Calculated properties

Task: estimate the PBEsol on HSE06 geometries result for interstitial H (charge +1; 1.6 Å into the amorphous InGa3Zn2O8 from the interface; nearest its centre are H at 0.0 Å, O at 1.0 Å and O at 1.6 Å) in a stack of amorphous Al2O3 on amorphous InGa3Zn2O8 (remark: atoms' shifts narrowly missed their lab check; one small model of the interface).
Answer: defect-induced initial-state O 1s core-level shift for one atom 1.0 Å from the defect center 1.08 eV, defect-induced initial-state O 1s core-level shift for one atom 1.6 Å from the defect center 0.56 eV, defect-induced initial-state Al 2p core-level shift for one atom 2.2 Å from the defect center 0.27 eV, defect-induced initial-state Ga 2p core-level shift for one atom 2.3 Å from the defect center 0.40 eV, defect-induced initial-state Zn 2p core-level shift for one atom 2.4 Å from the defect center 0.29 eV and defect-induced initial-state O 1s core-level shift for one atom 2.4 Å from the defect center 0.16 eV